- Al2 B2 O7 Sr1 (R32): WC (remark: doubtful: it includes the strain energy of another functional's geometry) formation enthalpy -2.86 eV per atom
- Cu2 Hg1 Se3 Sn1 Te1 (Cm): r2SCAN+SOC (remark: doubtful: it includes the strain energy of another functional's geometry) formation enthalpy -0.29 eV per atom
- Ir1 Rh1 Si1 Zn1 (F-43m): DFT-HSE06 formation enthalpy -0.70 eV per atom
- I5 K1 Li3 Tl1 (Cm): DFT-HSE06 formation enthalpy -1.34 eV per atom
- Ag1 Ba1 Br3 (C2/m): DFT-PBEsol formation enthalpy -1.57 eV per atom
- KNaZr2O6 (Cm): SevenNet-0 (machine-learned potential) formation enthalpy -2.46 eV per atom
- Mo2 Ta1 W3 (Cmm2): DFT-r2SCAN formation enthalpy -0.05 eV per atom
- In1 Mg2 Ru1 (P6₃/mmc): MACE-MPA-0 (machine-learned potential) formation enthalpy -0.08 eV per atom